Computed values

compound  case  method  remark  passivation reaction energy (negative if exothermic) exchanging atoms with N2 molecules and Ge (Fermi level at mid-gap of Si0.5Ge0.5) [eV]
a Ge dangling bond (backed by two Si and one Ge) with N in place of the Ge near the interface of SiO2 on relaxed Si0.5Ge0.5(001)  0.9 Å into the Si0.5Ge0.5 from interface 1  DFT-HSE06  one site in one model; not checked against measurements  -0.34